First-principles data

PET-OMat-S (machine-learned potential) predicts that HfMoZrCN2 (Cmcm) (remark: doubtful: the cell and its end members may not have kept one structure) has an energy relative to the composition-weighted average of Hf2ZrCN2 and Mo2ZrCN2 in their I4/mmm forms of -24.50 meV atom⁻¹.

HSE predicts that HfMo3Zr2C2N4 (Amm2) (remark: doubtful: the cell and its end members may not have kept one structure) has an energy relative to the composition-weighted average of Hf2ZrCN2 and Mo2ZrCN2 in their I4/mmm forms of -6.386 meV atom⁻¹.

HSE predicts that Hf3MoZr2C2N4 (Amm2) (remark: doubtful: the cell and its end members may not have kept one structure) has an energy relative to the composition-weighted average of Hf2ZrCN2 and Mo2ZrCN2 in their I4/mmm forms of -33.73 meV atom⁻¹.